HSE06 on r2SCAN geometries gives an O atom (neighbours Ga at 1.81 Å (which has 4 O), Zn at 1.99 Å (4 O), In at 2.06 Å (4 O); 1.8 Å from the defect) at an O vacancy (charge +2; the missing O was bonded to 3 In and 1 Ga; nearest metals Ga at 2.1 Å, In at 2.4 Å, In at 2.4 Å, In at 2.6 Å and In at 3.1 Å) in amorphous InGaZnO4 of low density (5.53 g/cm³) (remark: such values missed their lab check; a learned potential made the glass) a quadrupole coupling C_Q of ¹⁷O of 5.52 MHz and a field-gradient asymmetry η of 0.57.
HSE06 on r2SCAN geometries gives an O atom (bonded to 1 In, 1 Ga and 1 Zn; 3.27 Å from the defect) at interstitial H (charge -1; as H on metal; nearest metals Ga at 1.6 Å, In at 2.1 Å, Ga at 2.9 Å, Ga at 3.3 Å and Ga at 3.7 Å) in amorphous In-Ga-Zn-O (In:Ga:Zn = 2:1:1) (remark: such values missed their lab check; a learned potential made the glass; usually not the lowest form at this charge; includes a lasting rearrangement of the glass) a quadrupole coupling C_Q of ¹⁷O of 6.18 MHz.
HSE06 on r2SCAN geometries gives an O atom (bonded to 3 In and 1 Zn at 2.12 to 2.23 Å) in amorphous In-Ga-Zn-O (In:Ga:Zn = 3:1:1) (undefected host, quenched structure no. 1) (remark: such values missed their lab check; a learned potential made the glass) a quadrupole coupling C_Q of ¹⁷O of -2.20 MHz.
HSE06 on r2SCAN geometries predicts that an O atom (bonded to 1 In, 1 Ga and 1 Zn at 1.81 to 2.14 Å) in amorphous In-Ga-Zn-O (In:Ga:Zn = 4:2:3) (undefected host, quenched structure no. 4) (remark: such values missed their lab check; a learned potential made the glass) has a quadrupole coupling C_Q of ¹⁷O of 4.64 MHz.